Computed values

## copper (Cu) (Fm-3m, cubic), pair of Cl atoms, each substituting for Cu,, 3.19 Å pair in a 108-site cell, parent sites 3.57 Å apart, 4 host atoms common to both first shells
r²SCAN results
change in total relaxation volume on association of the two defects: 0.5 Å3
largest displacement among the host lattice atoms: 0.19 Å
Cl Bader charge: -0.62 e
d_min(Cl–Cu), lower of 2 distinct values: 2.46 Å
d_min(Cl–Cu), higher of 2 distinct values: 2.62 Å
Cl displacement from the ideal lattice site (smaller of 2 distinct values): 0.06 Å